Calculated properties

Fm-3m Mg2Sn(110)/Fm-3m CaF2(110) junction | r²SCAN+rVV10 with HSE06 band edges | valence-band edge of Mg2Sn above that of CaF2 8.06 eV | conduction-band edge of Mg2Sn above that of CaF2 -1.39 eV
F-43m CdTe(110)/Fd-3m La2Zr2O7(110) junction | r²SCAN+rVV10 with HSE06 band edges | valence-band edge of CdTe above that of La2Zr2O7 2.44 eV | conduction-band edge of CdTe above that of La2Zr2O7 -1.82 eV
Pa-3 MgTe2(100) on Pca21 ZrO2(100) | r²SCAN+rVV10 with HSE06 band edges | valence-band edge of MgTe2 above that of ZrO2 3.42 eV | conduction-band edge of MgTe2 above that of ZrO2 -0.340 eV
P-3m1 Li2CeP2(0001)/F-43m InP(111)A junction, coincidence cell 2 | r²SCAN+rVV10 with HSE06 band edges | valence-band edge of Li2CeP2 above that of InP -0.572 eV | conduction-band edge of Li2CeP2 above that of InP -0.518 eV
P4/nmm BaZrN2(001)/P42/mnm TiO2(100) junction | r²SCAN+rVV10 with HSE06 band edges | valence-band edge of BaZrN2 above that of TiO2 2.70 eV | conduction-band edge of BaZrN2 above that of TiO2 1.31 eV
R-3m KTbS2(0001)/P63/mmc WS2(0001) junction | r²SCAN+rVV10 with HSE06 band edges (remark: 4f levels left out) | valence-band edge of KTbS2 above that of WS2 0.896 eV | conduction-band edge of KTbS2 above that of WS2 2.53 eV
I-42d CdGeAs2(110)/F-43m InP(110) junction | r²SCAN+rVV10 with HSE06 band edges | valence-band edge of CdGeAs2 above that of InP 0.486 eV | conduction-band edge of CdGeAs2 above that of InP -0.442 eV
F-43m YPtSb(110)/Pa-3 SrN2O6(110) junction | r²SCAN+rVV10 with HSE06 band edges | valence-band edge of YPtSb above that of SrN2O6 5.26 eV | conduction-band edge of YPtSb above that of SrN2O6 0.125 eV
P4/nmm Ba2OTe(001) on F-43m SiC(100) | r²SCAN+rVV10 with HSE06 band edges | valence-band edge of Ba2OTe above that of SiC -0.161 eV | conduction-band edge of Ba2OTe above that of SiC 0.0305 eV
Pnma GdGaO3(001)/P21/c LaTaO4(100) junction, coincidence cell 2 | r²SCAN+rVV10 with HSE06 band edges (remark: 4f levels left out) | valence-band edge of GdGaO3 above that of LaTaO4 0.435 eV | conduction-band edge of GdGaO3 above that of LaTaO4 1.26 eV
Pnma BaSi2O5(100)/F-43m ZnSe(111)A junction | r²SCAN+rVV10 with HSE06 band edges | valence-band edge of BaSi2O5 above that of ZnSe -2.88 eV | conduction-band edge of BaSi2O5 above that of ZnSe 1.46 eV
P-4m2 AlGaAs2(112) [zincblende (110)]/I41/amd HfSiO4(101) junction | r²SCAN+rVV10 with HSE06 band edges | valence-band edge of AlGaAs2 above that of HfSiO4 3.64 eV | conduction-band edge of AlGaAs2 above that of HfSiO4 -1.90 eV